Formula & Functional & Remark & Result \\
\hline
KNbO3/K0.5Na0.5SbO3 on KNbO3(001) & a dielectric-dependent hybrid + SOC & this method failed a lab check: barrier for electrons & conduction band step from KNbO$_3$ to K$_{0.5}$Na$_{0.5}$SbO$_3$ -1.40 eV \\
interface of AlAs$_{0.25}$P$_{0.75}$ with AlAs$_{0.75}$P$_{0.25}$ grown on AlAs$_{0.625}$P$_{0.375}$(001) & HSE06 + SOC & - & conduction band step from AlAs$_{0.25}$P$_{0.75}$ to AlAs$_{0.75}$P$_{0.25}$ 0.205 eV; valence band step from AlAs$_{0.75}$P$_{0.25}$ to AlAs$_{0.25}$P$_{0.75}$ -0.222 eV; calculated energy gap of AlAs$_{0.25}$P$_{0.75}$ 1.98 eV; calculated energy gap of AlAs$_{0.75}$P$_{0.25}$ 1.96 eV \\
interface of In$_{0.75}$Al$_{0.25}$P with In$_{0.3125}$Al$_{0.6875}$As grown on In$_{0.1875}$Ga$_{0.8125}$As(001) & HSE06 + SOC & - & conduction band step from In$_{0.75}$Al$_{0.25}$P to In$_{0.3125}$Al$_{0.6875}$As 0.172 eV; valence band step from In$_{0.3125}$Al$_{0.6875}$As to In$_{0.75}$Al$_{0.25}$P -0.272 eV; calculated energy gap of In$_{0.75}$Al$_{0.25}$P 1.98 eV; calculated energy gap of In$_{0.3125}$Al$_{0.6875}$As 1.88 eV \\
interface of In$_{0.75}$Al$_{0.25}$As with In$_{0.75}$Al$_{0.25}$As$_{0.375}$P$_{0.625}$ grown on InP(001) & HSE06 + SOC & - & conduction band step from In$_{0.75}$Al$_{0.25}$As to In$_{0.75}$Al$_{0.25}$As$_{0.375}$P$_{0.625}$ 0.274 eV; valence band step from In$_{0.75}$Al$_{0.25}$As$_{0.375}$P$_{0.625}$ to In$_{0.75}$Al$_{0.25}$As 0.290 eV; calculated energy gap of In$_{0.75}$Al$_{0.25}$As 0.878 eV; calculated energy gap of In$_{0.75}$Al$_{0.25}$As$_{0.375}$P$_{0.625}$ 1.44 eV \\
La0.5Bi0.5Al0.75Sc0.25O3/Ba0.5Sr0.5TiO3 on SrTiO3(001) & a dielectric-dependent hybrid + SOC & this method failed a lab check: barrier for electrons & conduction band step from La$_{0.5}$Bi$_{0.5}$Al$_{0.75}$Sc$_{0.25}$O$_3$ to Ba$_{0.5}$Sr$_{0.5}$TiO$_3$ -1.14 eV \\
interface of GaAs with In$_{0.3125}$Al$_{0.25}$Ga$_{0.4375}$As$_{0.0625}$P$_{0.9375}$ grown on In$_{0.3125}$Al$_{0.25}$Ga$_{0.4375}$As$_{0.0625}$P$_{0.9375}$(001) & HSE06 + SOC & - & conduction band step from GaAs to In$_{0.3125}$Al$_{0.25}$Ga$_{0.4375}$As$_{0.0625}$P$_{0.9375}$ 0.174 eV; valence band step from In$_{0.3125}$Al$_{0.25}$Ga$_{0.4375}$As$_{0.0625}$P$_{0.9375}$ to GaAs 0.608 eV; calculated energy gap of GaAs 1.36 eV; calculated energy gap of In$_{0.3125}$Al$_{0.25}$Ga$_{0.4375}$As$_{0.0625}$P$_{0.9375}$ 2.14 eV \\
interface of AlAs$_{0.375}$P$_{0.625}$ with GaAs grown on GaAs(001) & HSE06 + SOC & - & conduction band step from AlAs$_{0.375}$P$_{0.625}$ to GaAs 0.188 eV; valence band step from GaAs to AlAs$_{0.375}$P$_{0.625}$ -0.779 eV; calculated energy gap of AlAs$_{0.375}$P$_{0.625}$ 1.90 eV; calculated energy gap of GaAs 1.30 eV \\
interface of Zn$_{0.3125}$Cd$_{0.25}$Mg$_{0.4375}$Se with Hg$_{0.25}$Mg$_{0.75}$Se grown on Hg$_{0.25}$Mg$_{0.75}$Se(001) & HSE06 + SOC & - & conduction band step from Zn$_{0.3125}$Cd$_{0.25}$Mg$_{0.4375}$Se to Hg$_{0.25}$Mg$_{0.75}$Se -0.280 eV; calculated energy gap of Hg$_{0.25}$Mg$_{0.75}$Se 2.11 eV \\
interface of GaAs with AlP grown on GaAs(001) & HSE06 + SOC & - & conduction band step from GaAs to AlP -0.337 eV; valence band step from AlP to GaAs 0.919 eV; calculated energy gap of GaAs 1.30 eV; calculated energy gap of AlP 1.89 eV \\
interface of In$_{0.125}$Al$_{0.1875}$Ga$_{0.6875}$P with GaAs$_{0.4375}$P$_{0.5625}$ grown on AlAs$_{0.125}$P$_{0.875}$(001) & HSE06 + SOC & - & conduction band step from In$_{0.125}$Al$_{0.1875}$Ga$_{0.6875}$P to GaAs$_{0.4375}$P$_{0.5625}$ 0.138 eV; valence band step from GaAs$_{0.4375}$P$_{0.5625}$ to In$_{0.125}$Al$_{0.1875}$Ga$_{0.6875}$P -0.382 eV; calculated energy gap of In$_{0.125}$Al$_{0.1875}$Ga$_{0.6875}$P 2.21 eV; calculated energy gap of GaAs$_{0.4375}$P$_{0.5625}$ 1.96 eV \\
GaAs0.5625Sb0.4375/In0.125Al0.8125Ga0.0625As on GaAs(001) & HSE06 + SOC & - & conduction band step from GaAs$_{0.5625}$Sb$_{0.4375}$ to In$_{0.125}$Al$_{0.8125}$Ga$_{0.0625}$As 0.00350 eV; valence band step from In$_{0.125}$Al$_{0.8125}$Ga$_{0.0625}$As to GaAs$_{0.5625}$Sb$_{0.4375}$ 1.01 eV; calculated energy gap of GaAs$_{0.5625}$Sb$_{0.4375}$ 0.866 eV; calculated energy gap of In$_{0.125}$Al$_{0.8125}$Ga$_{0.0625}$As 1.88 eV \\
interface of Al$_{0.5}$Ga$_{0.5}$N with GaN grown on AlN(0001) & HSE06 + SOC & - & conduction band step from Al$_{0.5}$Ga$_{0.5}$N to GaN -0.595 eV; calculated energy gap of Al$_{0.5}$Ga$_{0.5}$N 4.37 eV; calculated energy gap of GaN 3.32 eV \\